At the r2SCAN+rVV10 level, monoclinic ordered MgSnAs0.5P1.5 (space group #5) (at 300 kelvin) shows a median free path (heat carriers) of 220 nm, a median speed (heat carriers) of 2.6 km/s and a median lifetime (heat carriers) of 79 ps. At the DFT-r2SCAN level, monoclinic CaNbSi2O7 (space group #5) (at 600 kelvin) shows a median free path (heat carriers) of 3.8 nm, a median speed (heat carriers) of 3.2 km/s and a median lifetime (heat carriers) of 1.1 ps.